[rev-vdW-DF2] reaction tmeda* → CH3N(CH2)CH2CH2N(CH3)CH3* + H* on Co/Si-terminated CoSi(100), tmeda: tetramethylethylenediamine: r(C···H) of the scissile bond in the transition structure = 1.52 Å, abs(ν_imag) at the TS, rigid slab = 815 cm⁻¹, net QTAIM charge on the adsorbate in the transition state = -0.20 e, zero-point energy contribution to the forward activation barrier = -0.15 eV